DFT results

[r2SCAN meta-GGA] InGaZnO4 (space group R3m) doped with 1.4×10²¹ cm⁻³ Ta on 11.1% of the Zn sites, Ga and Zn ordered into separate layers, periodic C1h impurity centers in the neutral charge state, lattice vectors from r2SCAN before doping, SOC off (remark: not checked against measurements; another form is close in energy, and other methods may prefer it): share of the conduction band edge on Ta = 0.9 %, spin splitting of the conduction band edge (minority minus majority) = 0.027 eV